Calculated properties

Task: estimate the r2SCAN+U shifted to the HSE06 gap result for Cr2LaO8Sm (I-4m2) (remark: 4f levels left out).
Answer: calculated absorption edge offset above E_g 0.17 eV, direct absorption onset at α = 10 μm⁻¹ 4.16 eV, α_direct at λ = 589 nm 0.00 per μm and η_max of an ideal 0.5 μm thick solar cell (direct transitions only) 8.0 %

Task: estimate the r2SCAN shifted to the HSE06 gap+SOC result for Ba2BiCa2SbSe (I4mm).
Answer: calculated absorption edge offset above E_g 0.08 eV, direct absorption onset at α = 10 μm⁻¹ 1.67 eV, α_direct at λ = 589 nm 26 per μm and η_max of an ideal 0.5 μm thick solar cell (direct transitions only) 17.8 %

Q: What does r2SCAN shifted to the HSE06 gap+SOC give for Bi2I2SeTe (Pm)?
A: The calculated absorption edge offset above E_g is 0.20 eV, the direct absorption onset at α = 10 μm⁻¹ is 1.41 eV, the α_direct at λ = 589 nm is 22 per μm and the η_max of an ideal 0.5 μm thick solar cell (direct transitions only) is 24.4 %.

Task: estimate the r2SCAN shifted to the HSE06 gap result for CeMgN3Tc (P2_1/m).
Answer: calculated absorption edge offset above E_g 0.06 eV, direct absorption onset at α = 10 μm⁻¹ 1.12 eV, α_direct at λ = 589 nm 43 per μm and η_max of an ideal 0.5 μm thick solar cell (direct transitions only) 28.4 %

Task: estimate the r2SCAN+U shifted to the HSE06 gap result for CrO3V (P1).
Answer: calculated absorption edge offset above E_g 0.01 eV, direct absorption onset at α = 10 μm⁻¹ 2.95 eV, α_direct at λ = 589 nm 0.00 per μm and η_max of an ideal 0.5 μm thick solar cell (direct transitions only) 10.6 %

Q: What does r2SCAN shifted to the HSE06 gap give for N2Ra2Zn (I4/mmm)?
A: The calculated absorption edge offset above E_g is 0.50 eV, the direct absorption onset at α = 10 μm⁻¹ is 2.49 eV, the α_direct at λ = 589 nm is 6.1 per μm and the η_max of an ideal 0.5 μm thick solar cell (direct transitions only) is 18.8 %.

Q: What does r2SCAN+rVV10 shifted to the HSE06 gap give for Br8InLaSn2 (P2/m)?
A: The calculated absorption edge offset above E_g is 0.41 eV, the direct absorption onset at α = 10 μm⁻¹ is 3.44 eV, the α_direct at λ = 589 nm is 0.00 per μm and the η_max of an ideal 0.5 μm thick solar cell (direct transitions only) is 5.3 %.

Q: What does r2SCAN+rVV10 shifted to the HSE06 gap give for Cl7Cs2Cu (I4/mmm)?
A: The calculated absorption edge offset above E_g is 0.00 eV, the direct absorption onset at α = 10 μm⁻¹ is 1.85 eV and the η_max of an ideal 0.5 μm thick solar cell (direct transitions only) is 27.1 %.

Q: What does r2SCAN+rVV10 shifted to the HSE06 gap give for ClCs2I5Tc (I4mm)?
A: The calculated absorption edge offset above E_g is 0.15 eV, the direct absorption onset at α = 10 μm⁻¹ is 2.32 eV, the α_direct at λ = 589 nm is 1.3 per μm and the η_max of an ideal 0.5 μm thick solar cell (direct transitions only) is 19.6 %.

Task: estimate the r2SCAN+rVV10 shifted to the HSE06 gap result for CaBiS2F (P4/nmm).
Answer: calculated absorption edge offset above E_g 0.00 eV, direct absorption onset at α = 10 μm⁻¹ 1.67 eV and η_max of an ideal 0.5 μm thick solar cell (direct transitions only) 33.0 %

Q: What does r2SCAN+rVV10 shifted to the HSE06 gap give for Ge3S2Se (P2_1/m)?
A: The calculated absorption edge offset above E_g is 0.43 eV, the direct absorption onset at α = 10 μm⁻¹ is 2.06 eV, the α_direct at λ = 589 nm is 11 per μm and the η_max of an ideal 0.5 μm thick solar cell (direct transitions only) is 18.8 %.

Task: estimate the r2SCAN+rVV10 shifted to the HSE06 gap result for MgSeTeZn (R3m).
Answer: calculated absorption edge offset above E_g 0.07 eV, direct absorption onset at α = 10 μm⁻¹ 3.46 eV, α_direct at λ = 589 nm 0.00 per μm and η_max of an ideal 0.5 μm thick solar cell (direct transitions only) 9.6 %

Q: What does r2SCAN+rVV10 shifted to the HSE06 gap give for MnTe3Zr (P2_1/m)?
A: The calculated absorption edge offset above E_g is 0.09 eV, the direct absorption onset at α = 10 μm⁻¹ is 1.26 eV, the α_direct at λ = 589 nm is 34 per μm and the η_max of an ideal 0.5 μm thick solar cell (direct transitions only) is 11.9 %.

Q: What does r2SCAN+U shifted to the HSE06 gap give for BiFeO4 (I41md)?
A: The calculated absorption edge offset above E_g is 0.80 eV, the direct absorption onset at α = 10 μm⁻¹ is 2.92 eV, the α_direct at λ = 589 nm is 2.9 per μm and the η_max of an ideal 0.5 μm thick solar cell (direct transitions only) is 13.9 %.

Q: What does r2SCAN+U shifted to the HSE06 gap give for Cr2NbO24P6Ti3 (P1)?
A: The calculated absorption edge offset above E_g is 0.00 eV, the direct absorption onset at α = 10 μm⁻¹ is 1.42 eV, the α_direct at λ = 589 nm is 0.63 per μm and the η_max of an ideal 0.5 μm thick solar cell (direct transitions only) is 23.4 %.

Task: estimate the r2SCAN shifted to the HSE06 gap result for Cu2O11Ta4 (C2/c).
Answer: calculated absorption edge offset above E_g 0.30 eV, direct absorption onset at α = 10 μm⁻¹ 3.37 eV, α_direct at λ = 589 nm 0.00 per μm and η_max of an ideal 0.5 μm thick solar cell (direct transitions only) 6.0 %